Simulation summary

At the ωB97X-D3(BJ) level, the reactant complex of the gas-phase protolysis TaH3Cp2 + HI → TaH2Cp2I + H2 (singlet spin state) shows a hydrogen–hydrogen distance for the bond formed by the reaction of 1.41 Å and a MBO(H–H) for the bond made in the reaction of 0.12.
At the ωB97X-D3(BJ) level, the reactant complex of the gas-phase protolysis AlH(CH3)2 + CH3SH → Al(CH3S)(CH3)2 + H2 (singlet) shows a hydrogen–hydrogen distance for the bond formed by the reaction of 3.04 Å and a MBO(H–H) for the bond made in the reaction of 0.00.